Calculated properties

crystal & symmetry & system & measured & method & remark & result \\
\hline
BiMoN3 & Cmcm & - & - & WC & - & lowest zone-centre optic mode frequency (negative when imaginary) -50.00 cm^-1 \\
rhombohedral Ga$_2$Al$_2$BP$_5$ & No. 160 & +1.5% biaxial strain parallel to (10$\bar{1}$0) & - & DFT (r2SCAN) & - & lowest zone-centre optic mode frequency (negative when imaginary) 70.06 cm^-1 \\
Ga4PAsSb2 & Pmm2 & - & - & DFT-LDA & - & lowest zone-centre optic mode frequency (negative when imaginary) 44.17 cm^-1 \\
HfGe2 & P6222 & on the lattice of TaGe2 & - & DFT (PBEsol) & - & lowest zone-centre optic mode frequency (negative when imaginary) 86.73 cm^-1 \\
trigonal Cd$_3$Ga$_3$Te$_2$SeI$_3$ & No. 157 & - & - & r2SCAN+D3(BJ) & - & lowest zone-centre optic mode frequency (negative when imaginary) 33.65 cm^-1 \\
D022 VNi3 & I4/mmm & +1.6% uniaxial strain along [001] & - & hybrid DFT (HSE06) & - & lowest zone-centre optic mode frequency (negative when imaginary) 197.8 cm^-1 \\
tetragonal AgScGeS$_4$ & No. 82 & - & - & hybrid DFT (HSE06) & - & lowest zone-centre optic mode frequency (negative when imaginary) 50.73 cm^-1 \\
monoclinic TiNbSe$_4$ & No. 10 & under biaxial strain of +2% in the (001) plane, other dimensions fixed & - & rVV10 & - & lowest zone-centre optic mode frequency (negative when imaginary) 86.71 cm^-1 \\
ZrO2 & P42/nmc & - & thermal conductivity 3 W/(m K) (tetragonal (Y-TZP), ceramic, yttria-stabilised), thermal conductivity 2.5 W/(m K) (tetragonal, ceramic, 293 K, Y2O3-stabilised (Y-TZP)), thermal conductivity 2.3 W/(m K) (TZP ceramic) & DFT (PBEsol) & - & lowest zone-centre optic mode frequency (negative when imaginary) 117.5 cm^-1; isotropic average of the lattice thermal conductivity tensor at 300 K 5.627 W m⁻¹ K⁻¹; in-plane (⊥ c) lattice thermal conductivity at 300 K 6.290 W m⁻¹ K⁻¹; lattice thermal conductivity parallel to c (300 K) 4.300 W m⁻¹ K⁻¹; lattice thermal conductivity (κ$_{xx}$ + κ$_{yy}$ + κ$_{zz}$)/3 at 300 K with one isotope per element 5.647 W m⁻¹ K⁻¹ \\
tetragonal In$_3$Ga$_2$P$_5$ & No. 119 & - & - & PET-OMAD-S (machine-learned potential) & - & lowest zone-centre optic mode frequency (negative when imaginary) 53.75 cm^-1; isotropic average of the lattice thermal conductivity tensor at 300 K 35.07 W m⁻¹ K⁻¹; in-plane (⊥ c) lattice thermal conductivity at 300 K 40.23 W m⁻¹ K⁻¹; lattice thermal conductivity (κ$_{xx}$ + κ$_{yy}$ + κ$_{zz}$)/3 at 300 K with one isotope per element 35.89 W m⁻¹ K⁻¹ \\
cubic Ca$_3$MgO & No. 221 & - & - & BLYP & - & lowest zone-centre optic mode frequency (negative when imaginary) 143.9 cm^-1 \\
cubic LiHfIrSi & No. 216 & - & - & DFT-LDA & - & lowest zone-centre optic mode frequency (negative when imaginary) 180.7 cm^-1; ⟨ε$_∞$⟩ 15.64; zero-frequency electronic refractive index (directional average) 3.955; optical anisotropy Δn (n$_e$ − n$_o$) 0.000 \\
hexagonal Zr$_6$PtSb$_2$ & No. 189 & +3.6% biaxial strain parallel to (11$\bar{2}$0) & - & hybrid DFT (HSE06) & - & lowest zone-centre optic mode frequency (negative when imaginary) 91.57 cm^-1 \\
tetragonal Au$_2$AlGaS$_4$ & No. 82 & - & - & PET-OMAD-S (machine-learned potential) & - & lowest zone-centre optic mode frequency (negative when imaginary) -38.96 cm^-1 \\
triclinic Pb$_2$HgSeTe$_2$ & No. 1 & - & - & hybrid DFT (HSE06) & - & lowest zone-centre optic mode frequency (negative when imaginary) 30.32 cm^-1 \\
rhombohedral K$_3$TaSeTe$_3$ & No. 160 & uniaxial strain ε = +1.6% along [1$\bar{1}$00] & - & MACE-MPA-0 (machine-learned potential) & - & lowest zone-centre optic mode frequency (negative when imaginary) 43.52 cm^-1 \\
hexagonal Nb$_2$AgC & No. 194 & - & - & DFT (PBEsol) & - & lowest zone-centre optic mode frequency (negative when imaginary) 37.47 cm^-1 \\
YNbO4 & P2/c & - & - & r2SCAN+D3(BJ)-ATM & - & lowest zone-centre optic mode frequency (negative when imaginary) 140.6 cm^-1; ⟨ε$_∞$⟩ 4.558; zero-frequency electronic refractive index (directional average) 2.135 \\
Rh5Ni & P4/mmm & -2% uniaxial strain along [001] & - & MACE-MPA-0 (machine-learned potential) & - & lowest zone-centre optic mode frequency (negative when imaginary) 98.48 cm^-1 \\
tetragonal BeAl$_2$SiP$_4$ & No. 121 & - & - & DFT (r2SCAN) & - & lowest zone-centre optic mode frequency (negative when imaginary) 173.0 cm^-1; ⟨ε$_∞$⟩ 7.984; zero-frequency electronic refractive index (directional average) 2.825 \\
trigonal TaV$_2$S$_5$Se & No. 156 & - & - & r2SCAN+D3(BJ) & doubtful & lowest zone-centre optic mode frequency (negative when imaginary) 22.57 cm^-1 \\
In2B2AsP3 & Pm & - & - & DFT (PBEsol) & - & lowest zone-centre optic mode frequency (negative when imaginary) 35.65 cm^-1 \\
hexagonal ReAlB$_4$ & No. 191 & - & - & DFT (r2SCAN) & - & lowest zone-centre optic mode frequency (negative when imaginary) -82.01 cm^-1 \\
trigonal InAl$_2$N$_3$ & No. 156 & - & - & DFT (r2SCAN) & - & lowest zone-centre optic mode frequency (negative when imaginary) 62.57 cm^-1 \\